Calculated properties

Calculations on substitutional Ni on the Au site at the 1/2⟨110⟩ 60° dislocation in Au (Fm3̄m) (b = 1/2⟨110⟩, line direction ⟨110⟩, slip plane (111), defect spacing of 8.7 Å along the line) with PBEsol yield a shortest bond length of Ni at the dislocation core of 2.66 Å, a Löwdin charge on Ni at the dislocation core of 0.16 e, a lowest-energy site to core center distance of 3.5 Å and a percentage excess in Voronoi volume at its preferred site in the pristine core of -1.3 %. With binary-encounter-Bethe (BEB) theory on G0W0 levels//ωB97X-D3(BJ), we obtain for gaseous Zr(NCO)4 (name: tetrakis(isocyanato)zirconium) (remark: not checked against measurements) a total electron impact ionisation cross-section at 12 eV of 0.171 Å², a total electron impact ionisation cross-section at 15 eV of 1.78 Å², a total electron impact ionisation cross-section at 20 eV of 5.68 Å², a total electron impact ionisation cross-section at 30 eV of 12.5 Å², a total electron impact ionisation cross-section at 50 eV of 19.1 Å² and a total electron impact ionisation cross-section at 70 eV of 21.4 Å². Calculations on MoS₂, 6 layers, stacking AbA BcB AbA BcB CaC AbA (stacking listed bottom to top, anions in uppercase) with r²SCAN+rVV10 (remark: not checked against measurements) yield a CBM weight on layer 5 from the bottom of 0.00 % and a CBM weight on layer 6 from the bottom of 0.00 %. Calculations on a tin substitutional on zirconium (Sn_Zr) in monoclinic ZrO₂ (total magnetic moment 1 μB for q = -1 and 0 μB for q = -2) with HSE06 (remark: one charge is never the lowest (negative U); the host also self-traps holes; such energies were too low in their lab check) yield a vertical emission energy for radiative hole capture at charge state -2 of 2.97 eV and an optical ionization energy (vertical) for hole detrapping from charge -1 of 5.14 eV. With HSE06, we obtain for a niobium substitutional on silicon (Nb_Si) in 4H-SiC (4H polytype, charge -1, spin 1, on the quasi-cubic site of Si, about C3v symmetry, nucleus: C with 4 Si at 1.88 Å, 4.24 Å from the atom with the most spin, mean of 6 alike) an A_iso(¹³C) of 4.55 MHz, an axial component b of the carbon-13 hyperfine tensor (A∥ = a + 2b) of 0.43 MHz, a spin density integrated over the atom's Voronoi cell of 0.008 electrons, an integrated s spin density inside the atomic PAW sphere of 0.001 electrons and a PAW-sphere p spin population of the atom of 0.003 electrons. With RPBE//r²SCAN+rVV10, we obtain for the removal of one surface atom as Zr(g) on O-exchanged, initially bare ZrN(100) (1.2 N nm⁻² replaced) (cell area 0.84 nm²) (remark: not checked against measurements; an upper bound) a removal energy at the easiest site found, with any ligands taken from the surface of 7.35 eV. With rev-vdW-DF2, we obtain for the dissociation of adsorbed SiH₃CH₃ into adsorbed SiH₂CH₃ and H on Ni/Si-terminated NiSi(010) (b < a < c setting) (remark: not checked against measurements; a bond is so stretched that an adsorbate may be little more than its pieces) a ΔE of reaction with adsorbates at infinite separation of -0.72 eV. With PBEsol, we obtain for Cr solute substituting for Mo at the 71° mixed dislocation with Burgers vector 1/2⟨111⟩ in Mo (Im3̄m) (b = 1/2⟨111⟩, line direction ⟨111⟩, slip plane (110), defect spacing of 8.1 Å along the line) a shortest bond length of Cr at the dislocation core of 2.36 Å, a Löwdin charge on Cr at the dislocation core of 0.28 e, a lowest-energy site to core center distance of 1.3 Å and a percentage excess in Voronoi volume at its preferred site in the pristine core of -3.4 %. Calculations on InP (F-43m) with Pb on 6.25% of the In sites (1.2×10²¹ cm⁻³) (periodic array of neutral dopants, at the undoped r2SCAN+rVV10 lattice, no spin-orbit coupling) with LAK on r²SCAN geometries (remark: not checked against measurements; its carriers are neither clearly free nor bound) yield a total moment μ_tot per dopant of 0.99 Bohr magnetons, a local spin moment m_Pb of 0.16 Bohr magnetons and a magnetic moment on the nearest neighbors of Pb of 0.47 Bohr magnetons. With HISS, we obtain for vacant O site near the boundary between Al₂SiO₅ and GaN(0001) (3.3 Å into the amorphous Al2SiO5 from interface 2, the N face, (000-1), of GaN against Al2SiO5, at a site bonded to 1 Al + 1 Si, Fermi level at the VBM of GaN, against O2 molecules) (remark: one site in one model; a nearby site is lower; a lower state of another sort isn't counted; includes a wider rearrangement of the stack; a lower structure may be missing; not checked against measurements) an E^f (q = +2) of -0.01 eV. Calculations on the etch step (*Ge)(*GeF)2GeF + HF(g) → (*GeF)2GeF2 + *GeH (HF breaking the Ge-Ge back bond) on Ge(110), with one F on each top Ge atom (1.36 nm² cell) with RPBE//r²SCAN+rVV10 (remark: r2SCAN+rVV10 missed its lab check on barriers) yield an E(TS) − E(adsorbed reactants) of 1.13 eV, a relative TS energy (separated reactants = 0) of 1.16 eV, an E_a (reverse) of 0.92 eV and an overall forward barrier (maximum energy rise between any two states in reaction order) of 1.16 eV. Calculations on the reaction Ir(MeCp)(chd)(g) + 6 NH3(g) → Ir(s) + C6H6(g) + 6 HCN(g) + 21/2 H2(g) (chd: 1,3-cyclohexadiene) with optB88-vdW//rev-vdW-DF2 (remark: this method missed its lab check, putting depositions too far uphill) yield a reaction energy (electronic) of 11.27 eV, a Gibbs free energy of reaction at 200 °C and 1 bar partial pressure of each gas of 2.09 eV, a Gibbs free energy of reaction at 300 °C and 1 bar partial pressure of each gas of 0.68 eV and a Gibbs free energy of reaction at 400 °C and 1 bar partial pressure of each gas of -0.75 eV.